Simulation summary

crystal  functional  remark  result
melt-quenched amorphous TaAuTi (atomic ratio Ta:Au:Ti = 56:35:9)  r2SCAN meta-GGA  a learned potential made the glass; some cells are partly ordered  phonon heat capacity Cv(100 K) in the harmonic approximation 0.110 J/(g K); phonon heat capacity Cv(150 K) in the harmonic approximation 0.126 J/(g K); phonon heat capacity Cv(200 K) in the harmonic approximation 0.133 J/(g K); phonon heat capacity Cv(250 K) in the harmonic approximation 0.136 J/(g K); phonon heat capacity Cv(300 K) in the harmonic approximation 0.138 J/(g K); phonon heat capacity Cv(400 K) in the harmonic approximation 0.140 J/(g K)
glassy GeTeSe (atomic ratio Ge:Te:Se = 34:35:31)  r2SCAN+rVV10  a learned potential made the glass  phonon heat capacity Cv(100 K) in the harmonic approximation 0.195 J/(g K); phonon heat capacity Cv(150 K) in the harmonic approximation 0.227 J/(g K); phonon heat capacity Cv(200 K) in the harmonic approximation 0.242 J/(g K); phonon heat capacity Cv(250 K) in the harmonic approximation 0.250 J/(g K); phonon heat capacity Cv(300 K) in the harmonic approximation 0.254 J/(g K); phonon heat capacity Cv(400 K) in the harmonic approximation 0.259 J/(g K)
glassy In–Mg–Zn–O (26.5 at.% In, 8.7 at.% Mg, 8.2 at.% Zn and 56.6 at.% O)  r2SCAN+rVV10  a learned potential made the glass  phonon heat capacity Cv(100 K) in the harmonic approximation 0.184 J/(g K); phonon heat capacity Cv(150 K) in the harmonic approximation 0.272 J/(g K); phonon heat capacity Cv(200 K) in the harmonic approximation 0.339 J/(g K); phonon heat capacity Cv(250 K) in the harmonic approximation 0.387 J/(g K); phonon heat capacity Cv(300 K) in the harmonic approximation 0.421 J/(g K); phonon heat capacity Cv(400 K) in the harmonic approximation 0.462 J/(g K)
glassy Sn–Si–Ga–O (18.3 at.% Sn, 9.3 at.% Si, 6.9 at.% Ga and 65.5 at.% O)  r2SCAN+rVV10  a learned potential made the glass  phonon heat capacity Cv(100 K) in the harmonic approximation 0.178 J/(g K); phonon heat capacity Cv(150 K) in the harmonic approximation 0.269 J/(g K); phonon heat capacity Cv(200 K) in the harmonic approximation 0.342 J/(g K); phonon heat capacity Cv(250 K) in the harmonic approximation 0.399 J/(g K); phonon heat capacity Cv(300 K) in the harmonic approximation 0.443 J/(g K); phonon heat capacity Cv(400 K) in the harmonic approximation 0.503 J/(g K)
glassy Si–Li–B–La–O (20.6 at.% Si, 9.1 at.% Li, 6.3 at.% B, 3.6 at.% La and 60.5 at.% O)  r2SCAN+rVV10  a learned potential made the glass  phonon heat capacity Cv(100 K) in the harmonic approximation 0.270 J/(g K); phonon heat capacity Cv(150 K) in the harmonic approximation 0.415 J/(g K); phonon heat capacity Cv(200 K) in the harmonic approximation 0.534 J/(g K); phonon heat capacity Cv(250 K) in the harmonic approximation 0.632 J/(g K); phonon heat capacity Cv(300 K) in the harmonic approximation 0.713 J/(g K); phonon heat capacity Cv(400 K) in the harmonic approximation 0.834 J/(g K)
glassy Al–Ca–Si–O–N (24.5 at.% Al, 13.6 at.% Ca, 7.3 at.% Si, 33.8 at.% O and 20.7 at.% N)  r2SCAN+rVV10  a learned potential made the glass  phonon heat capacity Cv(100 K) in the harmonic approximation 0.249 J/(g K); phonon heat capacity Cv(150 K) in the harmonic approximation 0.411 J/(g K); phonon heat capacity Cv(200 K) in the harmonic approximation 0.547 J/(g K); phonon heat capacity Cv(250 K) in the harmonic approximation 0.656 J/(g K); phonon heat capacity Cv(300 K) in the harmonic approximation 0.743 J/(g K); phonon heat capacity Cv(400 K) in the harmonic approximation 0.862 J/(g K)
glassy Zn–Ga–In–O (30.9 at.% Zn, 12 at.% Ga, 3.2 at.% In and 53.8 at.% O)  r2SCAN+rVV10  a learned potential made the glass  phonon heat capacity Cv(500 K) in the harmonic approximation 0.553 J/(g K); phonon heat capacity Cv(600 K) in the harmonic approximation 0.569 J/(g K)
amorphous Si93Ba7 oxynitride with 40% N  r2SCAN+rVV10  a learned potential made the glass  phonon heat capacity Cv(500 K) in the harmonic approximation 0.847 J/(g K); phonon heat capacity Cv(600 K) in the harmonic approximation 0.905 J/(g K)
glassy SbSe (atomic ratio Sb:Se = 38:62)  r2SCAN+rVV10  a learned potential made the glass  phonon heat capacity Cv(500 K) in the harmonic approximation 0.259 J/(g K); phonon heat capacity Cv(600 K) in the harmonic approximation 0.260 J/(g K)
glassy Ti–Nb–Te–O (23.3 at.% Ti, 3 at.% Nb, 6.6 at.% Te and 67.2 at.% O)  r2SCAN+rVV10  a learned potential made the glass  phonon heat capacity Cv(100 K) in the harmonic approximation 0.219 J/(g K); phonon heat capacity Cv(150 K) in the harmonic approximation 0.338 J/(g K); phonon heat capacity Cv(200 K) in the harmonic approximation 0.433 J/(g K); phonon heat capacity Cv(250 K) in the harmonic approximation 0.504 J/(g K); phonon heat capacity Cv(300 K) in the harmonic approximation 0.557 J/(g K); phonon heat capacity Cv(400 K) in the harmonic approximation 0.626 J/(g K)
glassy Si–B–O–N (35.6 at.% Si, 6.8 at.% B, 9.8 at.% O and 47.8 at.% N)  r2SCAN+rVV10  a learned potential made the glass  phonon heat capacity Cv(500 K) in the harmonic approximation 0.990 J/(g K); phonon heat capacity Cv(600 K) in the harmonic approximation 1.07 J/(g K)
amorphous Si50B22Li18Al10 oxide  r2SCAN+rVV10  a learned potential made the glass  phonon heat capacity Cv(500 K) in the harmonic approximation 1.10 J/(g K); phonon heat capacity Cv(600 K) in the harmonic approximation 1.17 J/(g K)
glassy Ti–Nb–Pb–O (26.6 at.% Ti, 4.7 at.% Nb, 2 at.% Pb and 66.8 at.% O)  r2SCAN+rVV10  a learned potential made the glass  phonon heat capacity Cv(100 K) in the harmonic approximation 0.214 J/(g K); phonon heat capacity Cv(150 K) in the harmonic approximation 0.341 J/(g K); phonon heat capacity Cv(200 K) in the harmonic approximation 0.443 J/(g K); phonon heat capacity Cv(250 K) in the harmonic approximation 0.519 J/(g K); phonon heat capacity Cv(300 K) in the harmonic approximation 0.575 J/(g K); phonon heat capacity Cv(400 K) in the harmonic approximation 0.648 J/(g K)
glassy GeTeSe (atomic ratio Ge:Te:Se = 5:80:15)  r2SCAN+rVV10  a learned potential made the glass  phonon heat capacity Cv(100 K) in the harmonic approximation 0.176 J/(g K); phonon heat capacity Cv(150 K) in the harmonic approximation 0.194 J/(g K); phonon heat capacity Cv(200 K) in the harmonic approximation 0.201 J/(g K); phonon heat capacity Cv(250 K) in the harmonic approximation 0.205 J/(g K); phonon heat capacity Cv(300 K) in the harmonic approximation 0.207 J/(g K); phonon heat capacity Cv(400 K) in the harmonic approximation 0.209 J/(g K)
glassy In–Zn–Sn–Ga–O (23.2 at.% In, 9 at.% Zn, 5.3 at.% Sn, 3.3 at.% Ga and 59.3 at.% O)  r2SCAN+rVV10  a learned potential made the glass  phonon heat capacity Cv(500 K) in the harmonic approximation 0.449 J/(g K); phonon heat capacity Cv(600 K) in the harmonic approximation 0.461 J/(g K)
glassy Si–Zr–O (31.7 at.% Si, 1.7 at.% Zr and 66.7 at.% O)  r2SCAN+rVV10  a learned potential made the glass  phonon heat capacity Cv(500 K) in the harmonic approximation 0.927 J/(g K); phonon heat capacity Cv(600 K) in the harmonic approximation 0.989 J/(g K)
amorphous La61Al39 oxynitride with 5% N  r2SCAN+rVV10  a learned potential made the glass  phonon heat capacity Cv(100 K) in the harmonic approximation 0.184 J/(g K); phonon heat capacity Cv(150 K) in the harmonic approximation 0.265 J/(g K); phonon heat capacity Cv(200 K) in the harmonic approximation 0.324 J/(g K); phonon heat capacity Cv(250 K) in the harmonic approximation 0.368 J/(g K); phonon heat capacity Cv(300 K) in the harmonic approximation 0.400 J/(g K); phonon heat capacity Cv(400 K) in the harmonic approximation 0.442 J/(g K)
melt-quenched amorphous WB (atomic ratio W:B = 63:37)  r2SCAN meta-GGA  a learned potential made the glass  phonon heat capacity Cv(500 K) in the harmonic approximation 0.191 J/(g K); phonon heat capacity Cv(600 K) in the harmonic approximation 0.196 J/(g K)
amorphous Si oxynitride with 75% N  r2SCAN+rVV10  a learned potential made the glass  phonon heat capacity Cv(100 K) in the harmonic approximation 0.172 J/(g K); phonon heat capacity Cv(150 K) in the harmonic approximation 0.321 J/(g K); phonon heat capacity Cv(200 K) in the harmonic approximation 0.462 J/(g K); phonon heat capacity Cv(250 K) in the harmonic approximation 0.585 J/(g K); phonon heat capacity Cv(300 K) in the harmonic approximation 0.691 J/(g K); phonon heat capacity Cv(400 K) in the harmonic approximation 0.850 J/(g K)
melt-quenched amorphous FeCoB (atomic ratio Fe:Co:B = 72:14:14)  r2SCAN meta-GGA  a learned potential made the glass  phonon heat capacity Cv(100 K) in the harmonic approximation 0.232 J/(g K); phonon heat capacity Cv(150 K) in the harmonic approximation 0.328 J/(g K); phonon heat capacity Cv(200 K) in the harmonic approximation 0.384 J/(g K); phonon heat capacity Cv(250 K) in the harmonic approximation 0.417 J/(g K); phonon heat capacity Cv(300 K) in the harmonic approximation 0.438 J/(g K); phonon heat capacity Cv(400 K) in the harmonic approximation 0.462 J/(g K)
glassy Hf–Ti–Al–O (25.8 at.% Hf, 4.4 at.% Ti, 3.7 at.% Al and 66 at.% O)  r2SCAN+rVV10  a learned potential made the glass  phonon heat capacity Cv(500 K) in the harmonic approximation 0.369 J/(g K); phonon heat capacity Cv(600 K) in the harmonic approximation 0.382 J/(g K)
glassy Si–Al–O–N (32.1 at.% Si, 8.5 at.% Al, 23.7 at.% O and 35.6 at.% N)  r2SCAN+rVV10  a learned potential made the glass  phonon heat capacity Cv(500 K) in the harmonic approximation 0.969 J/(g K); phonon heat capacity Cv(600 K) in the harmonic approximation 1.04 J/(g K)
glassy GeSbS (atomic ratio Ge:Sb:S = 19:45:36)  r2SCAN+rVV10  a learned potential made the glass  phonon heat capacity Cv(500 K) in the harmonic approximation 0.304 J/(g K); phonon heat capacity Cv(600 K) in the harmonic approximation 0.306 J/(g K)
glassy In–Ga–Al–O (23.6 at.% In, 8.8 at.% Ga, 7.6 at.% Al and 60 at.% O)  r2SCAN+rVV10  a learned potential made the glass  phonon heat capacity Cv(500 K) in the harmonic approximation 0.494 J/(g K); phonon heat capacity Cv(600 K) in the harmonic approximation 0.511 J/(g K)
glassy WNiN (atomic ratio W:Ni:N = 49:30:21)  r2SCAN meta-GGA  a learned potential made the glass  phonon heat capacity Cv(100 K) in the harmonic approximation 0.120 J/(g K); phonon heat capacity Cv(150 K) in the harmonic approximation 0.154 J/(g K); phonon heat capacity Cv(200 K) in the harmonic approximation 0.174 J/(g K); phonon heat capacity Cv(250 K) in the harmonic approximation 0.187 J/(g K); phonon heat capacity Cv(300 K) in the harmonic approximation 0.196 J/(g K); phonon heat capacity Cv(400 K) in the harmonic approximation 0.207 J/(g K)
glassy Sn–W–Al–O (20.5 at.% Sn, 6.4 at.% W, 5.1 at.% Al and 67.9 at.% O)  r2SCAN+rVV10  a learned potential made the glass  phonon heat capacity Cv(500 K) in the harmonic approximation 0.450 J/(g K); phonon heat capacity Cv(600 K) in the harmonic approximation 0.467 J/(g K)
glassy Ge3Te4Se3  r2SCAN+rVV10  a learned potential made the glass  phonon heat capacity Cv(500 K) in the harmonic approximation 0.254 J/(g K); phonon heat capacity Cv(600 K) in the harmonic approximation 0.256 J/(g K)
glassy Zr–Sc–O (31.6 at.% Zr, 2 at.% Sc and 66.3 at.% O)  r2SCAN+rVV10  a learned potential made the glass  phonon heat capacity Cv(500 K) in the harmonic approximation 0.553 J/(g K); phonon heat capacity Cv(600 K) in the harmonic approximation 0.571 J/(g K)
glassy GeSiAsSe (atomic ratio Ge:Si:As:Se = 16:7:9:68)  r2SCAN+rVV10  a learned potential made the glass  phonon heat capacity Cv(100 K) in the harmonic approximation 0.218 J/(g K); phonon heat capacity Cv(150 K) in the harmonic approximation 0.265 J/(g K); phonon heat capacity Cv(200 K) in the harmonic approximation 0.291 J/(g K); phonon heat capacity Cv(250 K) in the harmonic approximation 0.305 J/(g K); phonon heat capacity Cv(300 K) in the harmonic approximation 0.314 J/(g K); phonon heat capacity Cv(400 K) in the harmonic approximation 0.323 J/(g K)
melt-quenched amorphous CoFeSiB (atomic ratio Co:Fe:Si:B = 67:5:12:16)  r2SCAN meta-GGA  a learned potential made the glass  phonon heat capacity Cv(500 K) in the harmonic approximation 0.497 J/(g K); phonon heat capacity Cv(600 K) in the harmonic approximation 0.506 J/(g K)
glassy Si–Li–O (26.7 at.% Si, 13.2 at.% Li and 60.1 at.% O)  r2SCAN+rVV10  a learned potential made the glass  phonon heat capacity Cv(500 K) in the harmonic approximation 1.11 J/(g K); phonon heat capacity Cv(600 K) in the harmonic approximation 1.18 J/(g K)
glassy SiN0.852 (ρ = 2.952 g/cm³)  r2SCAN+rVV10  a learned potential made the glass  phonon heat capacity Cv(500 K) in the harmonic approximation 0.926 J/(g K); phonon heat capacity Cv(600 K) in the harmonic approximation 0.985 J/(g K)